First-principles data

With optB88-vdW//r²SCAN+rVV10, we obtain for (diisopropylamino)silane adsorbed on a full inhibitor layer of butanethiol (bound by BuSH → C4H9S* + ½ H2; 6.1 per nm²) on clean W(110) (supercell area of 1.48 nm²) (remark: not checked against measurements) an energy change on adsorption of the intact molecule (negative if bound) of -0.53 eV. With r²SCAN+rVV10, we obtain for tris(acetylacetonato)rhodium adsorbed on a-Si3N4 with 4.3 NH2/nm² and 4.3 NH/nm² (supercell area of 2.33 nm²) (remark: not checked against measurements; one patch of a glass that a learned potential made; the slab has a lower form) an energy change on adsorption of the intact molecule (negative if bound) of -1.10 eV. With rev-vdW-DF2//r²SCAN+rVV10, we obtain for trimethylindium adsorbed on a full inhibitor layer of (dimethylamino)trimethylsilane (bound by SiMe3(NMe2) + H* → SiC3H9* + C2H7N; 2.7 per nm²) on amorphous Al2O3 with 7.2 OH per nm² (1.11 nm² cell) (remark: not checked against measurements; one patch of a glass that a learned potential made; the slab has a lower form) an energy change on adsorption of the intact molecule (negative if bound) of -0.60 eV. Calculations on tricarbonyl(trimethylenemethane)ruthenium adsorbed on (0001) facet of hexagonal La2O3 bearing 10.0 hydroxyl (OH) groups per square nanometer (supercell area of 1.20 nm²) with r²SCAN+rVV10 (remark: not checked against measurements; includes a rearrangement of the surface; the slab has a lower form; the surface has many forms, and lower ones may exist) yield an energy change on adsorption of the intact molecule (negative if bound) of -0.76 eV. Calculations on RuO4 adsorbed on Ru(0001) with 1 ML of H in fcc hollow sites (supercell area of 1.01 nm²) with optB88-vdW//r²SCAN+rVV10 (remark: not checked against measurements; a lower, reacted state exists; includes a rearrangement of the surface) yield an energy change on adsorption of the intact molecule (negative if bound) of -0.80 eV. Calculations on dicarbonyl(cyclopentadienyl)(ethyl)ruthenium adsorbed on a full inhibitor layer of acetic acid (bound by AcOH + OH* → C2H3O2* + H2O; 3.4 per nm²), less one molecule per cell, on a-SiO2 slab with 4.1 surface OH per nm² (supercell area of 1.45 nm²) with HSE06-D3(BJ)//r²SCAN+rVV10 (remark: not checked against measurements; one patch of a glass that a learned potential made; the slab has a lower form) yield an energy change on adsorption of the intact molecule (negative if bound) of -0.74 eV. Calculations on bis(cyclopentadienyl)cobalt adsorbed on a-HfO2 slab with 6.7 surface OH per nm² (supercell area of 1.19 nm²) with HSE06-D3(BJ)//r²SCAN+rVV10 (remark: not checked against measurements; one patch of a glass that a learned potential made) yield an energy change on adsorption of the intact molecule (negative if bound) of -1.27 eV. Calculations on RuO4 adsorbed on a full inhibitor layer of 1-octanethiol (bound by OctSH → C8H17S* + ½ H2; 5.6 per nm²), less one molecule per cell, on clean (100)-oriented TiN surface (supercell area of 1.78 nm²) with rev-vdW-DF2//r²SCAN+rVV10 (remark: not checked against measurements; the reference layer relaxed to a lower form) yield an energy change on adsorption of the intact molecule (negative if bound) of -4.76 eV. Calculations on MoF6 adsorbed on a full inhibitor layer of acetic acid (bound by AcOH → C2H3O* + O* + ½ H2; 3.9 per nm²) on bare Mo(110) (1.54 nm² cell) with r²SCAN+rVV10 (remark: not checked against measurements; the adsorbed precursor is ionized, so this holds only at about one per cell) yield an energy change on adsorption of the intact molecule (negative if bound) of -1.28 eV. With rev-vdW-DF2//r²SCAN+rVV10, we obtain for methoxo(methyl)bis(methylcyclopentadienyl)hafnium adsorbed on Si(110) covered by a monolayer of hydrogen (one atom bound to each uppermost Si) (supercell area of 1.25 nm²) (remark: not checked against measurements) an energy change on adsorption of the intact molecule (negative if bound) of -0.57 eV. With rev-vdW-DF2//r²SCAN+rVV10, we obtain for MoCl5 adsorbed on clean Cu(100) (supercell area of 1.01 nm²) (remark: this method missed its lab check on desorption) an energy change on adsorption of the intact molecule (negative if bound) of -3.18 eV. Calculations on bis(cyclopentadienyl)ruthenium adsorbed on clean (100)-oriented TiC surface (supercell area of 1.21 nm²) with optB88-vdW//r²SCAN+rVV10 (remark: not checked against measurements) yield an energy change on adsorption of the intact molecule (negative if bound) of -0.70 eV. Calculations on H2O adsorbed on a full inhibitor layer of butylphosphonic acid (bound by BuPO3H2 → PC4H10O3* + ½ H2; 5.4 per nm²) on clean Co(0001) (supercell area of 1.47 nm²) with RPBE//r²SCAN+rVV10 (remark: r2SCAN+rVV10 missed its lab check on layers' densities and losses) yield an energy change on adsorption of the intact molecule (negative if bound) of 1.09 eV.